We ran r2SCAN on HfNiSb in P-6m2 and found that its dNN(Ni–Sb) is 2.39 Å and its dNN(Hf–Ni) is 3.02 Å.
When Zr3NiRhPdAl3 in P-6 is calculated with r2SCAN, the dNN(Ni–Al) is 2.46 Å, the dNN(Pd–Al) is 2.74 Å and the dNN(Zr–Rh) is 2.74 Å.